{"compound": "orthorhombic potassium calcium trichloride", "space_group": "Cmcm, orthorhombic", "method": "r2SCAN meta-GGA", "calculated bandgap energy [eV]": 5.94}